formula	theory	remark	result
amorphous 91.9SiO2·8.1Al2O3	r2SCAN with HSE06's shift	a learned potential made the glass	calculated optical gap E_opt from Tauc extrapolation 7.25 eV; optical constant n at 633 nm 1.486
amorphous 75.8TiO2·24.2Bi2O3	r2SCAN with HSE06's shift	a learned potential made the glass	calculated optical gap E_opt from Tauc extrapolation 3.65 eV; optical constant n at 633 nm 2.450
amorphous Sb41Te59	r2SCAN with HSE06's shift	a learned potential made the glass; this method failed a lab check: Tauc gap, between like materials	calculated optical gap E_opt from Tauc extrapolation 0.662 eV
amorphous B0.42Si0.33Y0.25O1.211N0.303	r2SCAN with HSE06's shift	a learned potential made the glass	calculated optical gap E_opt from Tauc extrapolation 4.70 eV; optical constant n at 633 nm 1.735
amorphous Ge43Si6Te27Se24	r2SCAN with HSE06's shift	a learned potential made the glass; this method failed a lab check: Tauc gap, between like materials	calculated optical gap E_opt from Tauc extrapolation 0.625 eV
amorphous 51.5PbO·45.4TiO2·3.1Bi2O3	r2SCAN with HSE06's shift	a learned potential made the glass	calculated optical gap E_opt from Tauc extrapolation 3.44 eV
amorphous Ta60Nb40 oxide	r2SCAN with HSE06's shift	a learned potential made the glass	calculated optical gap E_opt from Tauc extrapolation 4.34 eV; optical constant n at 633 nm 2.111
amorphous 64Bi2O3·36Ga2O3	r2SCAN with HSE06's shift	a learned potential made the glass	calculated optical gap E_opt from Tauc extrapolation 3.31 eV; optical constant n at 633 nm 2.246
amorphous 24.1Ta2O5·17.7Bi2O3·35.5TiO2·22.7ZrO2	r2SCAN with HSE06's shift	a learned potential made the glass	calculated optical gap E_opt from Tauc extrapolation 4.03 eV; optical constant n at 633 nm 2.276
amorphous 71.8HfO2·19.2Lu2O3·9Ta2O5	r2SCAN with HSE06's shift	a learned potential made the glass	calculated optical gap E_opt from Tauc extrapolation 5.17 eV; optical constant n at 633 nm 2.046
amorphous 78SiO2·12.8B2O3·9.1P2O5	r2SCAN with HSE06's shift	a learned potential made the glass	calculated optical gap E_opt from Tauc extrapolation 8.04 eV; optical constant n at 633 nm 1.467
amorphous 42.7La2O3·16.2Nb2O5·29.1SiO2·12Bi2O3	r2SCAN with HSE06's shift	a learned potential made the glass	calculated optical gap E_opt from Tauc extrapolation 4.14 eV; optical constant n at 633 nm 2.042